DFT results

[DFT-r2SCAN] K₂BaS₁₂O₁₂ (space group #13): minimum sulfur–oxygen bond distance d_min = 1.45 Å, dNN(S–S) = 2.04 Å, minimum potassium–oxygen bond distance d_min = 2.70 Å, minimum barium–oxygen bond distance d_min = 2.72 Å
[DFT-r2SCAN] intermetallic Nb₂Ru₃Zn (space group #65) (remark: metallic, and in good metals electrons carry most of the heat): Pugh's ductility index (B/G) = 2.35, longitudinal wave velocity = 6.03 km s⁻¹, transverse wave speed cT = 3.14 km s⁻¹, average sound speed v_avg = 3.52 km s⁻¹, Debye temp. = 425 K, minimum lattice thermal conductivity κ_min = 1.1 W/mK
[r2SCAN+rVV10 shifted to the HSE06 gap] CaAu₂GeS₄ (space group #23): long-wavelength limit of the optical refractive index n∞ = 2.53, optical dielectric constant = 6.42, real refractive index (589 nm) = 2.72, long-wavelength Δn = 0.136, refractive-index anisotropy at 589 nm = 0.101, lowest photon energy with direct absorption coefficient α_dir ≥ 1 μm⁻¹ = 2.72 eV
[DFT-HSE06] TlNF (space group #14): calculated minimum direct band gap = 4.38 eV, calculated Eg (with SOC) = 4.19 eV, calculated minimum direct band gap with spin-orbit coupling = 4.27 eV
[DFT-r2SCAN] Cu4InAl (space group F-43m): n(Al 3p) per atom summed over filled states = 2.4, centroid of the occupied Al 3p PDOS (EF = 0) = -3.97 eV
[DFT-r2SCAN] zirconium palladium silicide (ZrPd₆Si₄) (space group #187): n(Zr 4d) per atom summed over filled states = 3.0, centroid of the occupied Zr 4d PDOS (EF = 0) = -2.42 eV, n(Pd 4d) per atom summed over filled states = 9.3, centroid of the occupied Pd 4d PDOS (EF = 0) = -4.20 eV, n(Si 3p) per atom summed over filled states = 2.8, centroid of the occupied Si 3p PDOS (EF = 0) = -4.35 eV
[DFT-r2SCAN] intermetallic Ni₃RhGa₄ (space group #139): average Bader volume of Ni = 12.1 Å^3, average Bader volume of Rh = 16.4 Å^3, average Bader volume of Ga = 11.7 Å^3
[r2SCAN+rVV10] niobium(IV) iodide (space group #36): electron effective mass mn* (density of states) = 2.5 m0, electron effective density of states (Nc) at 300 K = 9.9e+19 cm^-3, splitting between the lowest and second-lowest conduction bands = 0.00 eV, hole mass = 1.0 m0, hole DOS effective mass = 2.8 m0, valence band effective density of states Nv at 300 K = 1.2e+20 cm^-3
[DFT-r2SCAN] Sc2Cr4Ga3C3 (space group C2/c): average Bader volume of Sc = 10.4 Å^3, average Bader volume of Cr = 10.0 Å^3, average Bader volume of Ga = 18.8 Å^3, average Bader volume of C = 11.3 Å^3
[r2SCAN+rVV10] Cd5TeSe4 (space group P3m1): n(Se 4p) per atom summed over filled states = 5.2, DOS-weighted average of E − E_VBM over occupied Se 4p states = -2.66 eV
[r2SCAN+U] Rb3Co2F7 (space group I4/mmm): largest sphere-integrated spin magnetic moment = 2.63 Bohr magnetons
[r2SCAN+rVV10] Ca₄Te₃S (space group #13): calculated energy gap = 1.83 eV